Compound  Case  Theory  Remark  ΔE‡ (relative to the separated gas molecule and glass) [eV]
non-crystalline TiO2  reaction Ti-O + CH3OH → Ti-OCH3 + H-O of one molecule with one Ti-O bond, lowest obtained in a survey of bonds of the same type  r2SCAN+rVV10  barely checked against measurements; a learned potential made the glass; probably about 0.2 eV too low, to judge by coupled cluster on molecules; the search is unsure in glasses with a metal; the molecule may have easier ways to react; the attacked bond doesn't fully break  0.05